Compound, Space group, Case, Method, Remark, Result
bare (111)-oriented rhodium surface, -, "O atom (bonded to 3 Rh of the surface) of adsorbed atomic O, adsorbed at an areal density of 1.01/nm²", r²SCAN on r²SCAN+rVV10 geometries, -, "Bader charge on O in the ground state -0.75 e; Bader atomic charge q(O) in the core-hole final state, hole charge counted -0.61 e; core-hole-induced increase in the adsorbate's Bader electron count (overestimates CT) 0.87"
the gas-phase reaction [AgMe]2 → 2 AgMe, -, -, a collision-limit estimate on PBE0-D3(BJ), not checked against measurements, "upper-bound log10 k(p→∞) at 200 °C, with k in s⁻¹ 7.4; upper-bound log10 k(p→∞) at 300 °C, with k in s⁻¹ 8.8; upper-bound log10 k(p→∞) at 400 °C, with k in s⁻¹ 9.8"
antiperovskite Ni₃CdN, -, at the r2SCAN equilibrium geometry, r²SCAN + Boltzmann transport with a constant relaxation time, this method missed its lab check on Hall coefficients for a constant mean free path; the mean Hall coefficient's sign depends on the scattering that is assumed, "ordinary R_H (295 K, B → 0) -1.15 ×10⁻¹⁰ m³/C"
HfZrO4, Pc, "vacancy of Zr, net spin 0 μB at charge 0 and 1 μB at charge -1", HSE06, the same atoms are lower as another defect, transition level ε(0/−) measured from the VBM 1.55 eV; transition level ε(0/−) measured down from the CBM 4.07 eV
bulk Ge (Fd-3m) containing Sb_Ge defects at a site fraction of 1.56% (6.8×10²⁰ cm⁻³), -, "non-SOC calculation, ordered array of neutral impurities, host at its undoped r2SCAN lattice constants, conduction band edge defined at L", LAK on r²SCAN geometries, not checked against measurements; the sampled k-points may miss some valleys, penetration of the Fermi level into the conduction band 0.371 eV
gas-phase dissociative ionization e⁻ + BCl(OEt) → BCl⁺ + OEt + 2 e⁻, -, -, ωB97M-V//ωB97X-D3(BJ), not checked against measurements; a structure keeps a stray imaginary mode, 0 K thermochemical threshold energy 13.93 eV
gas-phase reaction Ni(allyl)(hfac) → Ni(hfac) + allyl, -, hfac: hexafluoroacetylacetonato, ωB97M(2)//PBE0-D3(BJ), not checked against measurements; far from the other functionals, DH_298 (bond dissociation enthalpy) 328.1 kJ/mol
(2×1) phase of Cl-covered Si(001), -, "reaction SiH4(g) + Cl* → SiH3* + HCl(g) (exchange with a surface group; the two bonds swap partners) at a surface Ge atom next to Si, 2.36 nm² supercell", r²SCAN+rVV10, not checked against measurements; includes a rearrangement after desorption; other bonds change too, desorption energy of the gaseous product -0.10 eV
bare GaN(10-10), -, "etch step COF2(g) → COF (on 1 Ga and 1 N) + F (on 1 Ga) (COF2 breaking its C-F bond), 0.99 nm² cell", HSE06-D3(BJ)//r²SCAN+rVV10, not checked against measurements; a barrierless path may exist; the path starts from an adduct; the saddle covers only a later part of the step; the saddle covers only part of the step, back-reaction barrier 2.01 eV
isolated Cu⁰–Cd⁰ atom pair, -, "energies in the center-of-mass system, collision at zero impact parameter, lowest state found", scalar-relativistic PBE0, not checked against measurements, r_min(E = 1 eV) 1.993 Å; r_min(E = 3 eV) 1.834 Å; r_min(E = 10 eV) 1.603 Å; r_min(E = 30 eV) 1.366 Å; r_min(E = 100 eV) 1.100 Å; r_min(E = 300 eV) 0.853 Å
Ta substituting for Si at the Σ11 (113)[1-10] symmetric tilt grain boundary in fluorite CoSi2, -, 1.07 solute atoms per nm², LAK + Landauer transport, the same calculation in r2SCAN missed its lab check on pure metals' clean boundaries; may not be converged, excess specific resistance relative to the clean boundary 0.51 fΩ m²; specific resistance 2.57 fΩ m²; mean electron reflectance 67.1 %; specific Landauer conductance (per unit area) 0.2610 ×10¹⁵ S/m²
formation of one Al adatom and one surface-bound acac ligand from Al(acac) adsorbed on Mo(321), -, acac: acetylacetonate, harmonic transition-state theory on rev-vdW-DF2, this method missed its lab check on barriers; the saddle has no imaginary mode on a rigid slab; DFT didn't follow the whole path, "log10(k_f/s⁻¹) at 200 °C 3.6; log10(k_f/s⁻¹) at 300 °C 5.1; log10(k_f/s⁻¹) at 400 °C 6.2; log10 of the reverse rate constant in s⁻¹ at 300 °C, per site at unit coverages 3.9"
gas-phase ion-pair dissociation e⁻ + IrO₂Br₂ → IrO₂Br⁺ + Br⁻ + e⁻, -, -, PBE0-D3(BJ)//ωB97X-D3(BJ), not checked against measurements, 0 K thermochemical threshold energy 7.91 eV
boron-doped wurtzite AlN (8.33% of cation sites), -, "(0001)-oriented film at 0% biaxial strain, single Al₄₄B₄N₄₈ special quasirandom structure", PBEsol, the same calculation in r2SCAN+rVV10 missed its lab check, "in-plane optical dielectric constant (perpendicular to c) 4.62; ε_∞,∥ 4.84"
pre-reactive complex for the oxidative addition reaction Ni(CO)₃ + CH₃OH → NiH(CH₃O)(CO)₃ in the gas phase, -, singlet spin state, r²SCAN-D4//ωB97X-D3(BJ), not checked against measurements, enthalpy at 298 K with respect to the infinitely separated reactants -43.5 kJ/mol
gaseous IrMeF2, -, name: difluoro(methyl)iridium, ωB97M-V//ωB97X-D3(BJ), -, Ir 5d contribution to the hole orbital after ionisation without geometry relaxation 70 %; Ir 6s contribution to the hole orbital after ionisation without geometry relaxation 24 %; C 2p contribution to the hole orbital after ionisation without geometry relaxation 4 %; √⟨r²⟩ of the orbital emptied upon vertical ionization 1.3 Å
Co at a Σ = 7 (321)[-111] symmetric tilt boundary in BCC W, -, "on a W site at a distance of 3.0 Å from the grain boundary plane, 1 solute atom per 0.94 nm² of boundary", r2SCAN, this method missed its lab check, energy change on moving the solute from a substitutional site in bulk W to the segregation site -0.22 eV
OsAl, Pm-3m, "boron diffusing interstitially, B₂H₆ and H₂ partial pressures of 1 bar each, dilute-solution approximation, compound formation neglected", PBEsol + harmonic transition-state theory on rescaled r²SCAN geometries and vibrations, "not checked against measurements; beyond the dilute limit, so only a formal value", log₁₀ of the permeability Φ (atoms m⁻¹ s⁻¹) at 400 °C 8.3; log₁₀ of the permeability Φ (atoms m⁻¹ s⁻¹) at 800 °C 15.9
"methylated a-SiO₂ slab modeling SiOCH, bearing 2.8 Si-CH₃ groups and 1.4 OH groups per nm²", -, "reaction Ru(tmm)(CO)3 → Ru(tmm)(CO)2* + CO (Ru(tmm)(CO)3 = tricarbonyl(trimethylenemethane)ruthenium) at a full inhibitor layer of butylphosphonic acid (bound by BuPO3H2 + OH* → PC4H10O3* + H2O; 0.7 per nm²), 1.45 nm² surface unit cell, gas-phase pressure of 10 Pa", transition-state theory on r²SCAN+rVV10, not checked against measurements; one patch of a glass that a learned potential made; the slab may have a lower form; with estimated vibrations, "log10 of the net rate per site in s⁻¹ at 150 °C, ignoring competing reactions -16.8; log10 of the net rate per site in s⁻¹ at 250 °C, ignoring competing reactions -13.7; log10 of the net rate per site in s⁻¹ at 350 °C, ignoring competing reactions -11.6"
sinoite (disilicon dinitride oxide), -, "vacancy-oxygen pair (V_{Si}–O_{N}), charge 0, spin 1/2, about C1 symmetry, nucleus: N with 1 N at 1.39 Å and 2 Si at 1.85 to 1.93 Å, with the most spin", r²SCAN on HSE06 geometries, in a test radical the isotropic part was over 25% off the all-electron value, isotropic part of the nitrogen-14 hyperfine tensor 39.7 MHz; nitrogen-14 anisotropic hyperfine parameter (A∥ − a)/2 29.1 MHz
HF-promoted Si–N hydrolysis of the silicon nitride model cluster SiF₃-N(SiH₃)₂ in water, -, "extra explicit waters: 3, etchant: 1 M, mechanism: associative", PBE0-D3(BJ)/SMD//B3LYP-D4, "this method missed its lab check; in ωB97M-V/SMD it lies below a neighboring minimum, so is no barrier from that side", ΔG(isolated reactants → H-transfer TS4) at 25 °C -13.4 kJ/mol
the reaction Al(EtCp)Cl2* → AlCl2* + (EtCp)* on Al/Ni-terminated NiAl(110), -, -, RPBE//rev-vdW-DF2, the saddle has no imaginary mode on a rigid slab, activation energy (E_a) relative to the adsorbed reactant state 0.51 eV; TS energy vs. gas-phase reactant 0.33 eV
ZrPtSi, Pnma, "r2SCAN-relaxed structure, b < a < c", r2SCAN, -, v_F (Fermi-surface average) 3.41 ×10⁵ m/s
the gas-phase ion-pair formation e⁻ + F2 → F⁺ + F⁻ + e⁻, -, parent molecule: fluorine, CCSD(T)//ωB97X-D3(BJ), not checked against measurements, 0 K thermochemical threshold energy 15.50 eV
bcc Mo(110) / 7.5 C atoms per nm² / CsCl-type NiAl(110) junction, -, "bottom layer named first, 9:6 surface-cell coincidence, residual strain ≤ 2.5%, close-packed rows at 16° to those of the preceding crystal", r2SCAN, an idealized interface, average Bader charge of C atoms in the interlayer -1.53 e; shortest C-Al contact 2.33 Å; shortest C-Ni contact 1.99 Å; shortest C-Mo contact 2.02 Å
an adatom of Au on free-standing monolayer 1T-SnSe2, -, -, r²SCAN+rVV10+SOC, such values missed their lab check, transition level ε(+/0) measured from the VBM 0.64 eV; transition level ε(+/0) measured down from the CBM 0.43 eV; position of the +1/0 defect transition level relative to E_vac -5.65 eV
gas-phase reaction Mo(CO)5(PMe3) → Mo(CO)5 + PMe3, -, -, PBE0-D3(BJ), this method missed its lab check, "DH_298 (bond dissociation enthalpy) 200.7 kJ/mol; ΔS(298 K, 1 bar) for the reaction 153 J/(mol K)"
zinc blende GaN with In on 4.17% of the cation sites, -, "stress-free, one quasi-random Ga46In2N48 cell", HSE06 on r²SCAN+rVV10 geometries, not checked against measurements, "VBM relative to wurtzite, aligned at the anions 0.01 eV; lowest unoccupied level relative to that of the wurtzite phase, aligned at the anions -0.19 eV"
gaseous RuF(CO)⁻, -, "triplet, anion of: carbonylfluororuthenium", PBE0-D3(BJ)//ωB97X-D3(BJ), "the singlet is spin-contaminated, so the true gap is probably about twice this", "singlet–triplet splitting ΔE_ST (singlet minus triplet, no ZPE) 0.36 eV"
A15 Nb3Al, Pm-3n, r2SCAN structure, r²SCAN + Boltzmann transport with a constant mean free path, this method missed its lab check; the lattice has imaginary phonons at 295 K in one or more functionals, Hall carrier density at 295 K from the absolute value of the average Hall coefficient 4.47 ×10²² cm⁻³; Hall mobility per nm of mean free path at 295 K 1.85 cm²/Vs
wurtzite GaN with Sc on 25% of the cation sites, -, "(0001) film at -2% biaxial strain, one quasi-random Ga36Sc12N48 cell, single domain", r2SCAN, the same calculation in r2SCAN+rVV10 missed its lab check, "piezoelectric charge constant d33,f of a clamped film, perpendicular to the film plane 2.87 pm/V"
amorphous oxide with a metal composition of In:Ga:Zn = 1:3:2, -, "Ga atom (bonded to 4 O at 1.82 to 1.90 Å), non-defective cell, melt-quench realization 5", LAK on r²SCAN geometries, such values missed their lab check; a learned potential made the glass, nuclear quadrupole coupling constant C_Q of ⁷¹Ga 16.8 MHz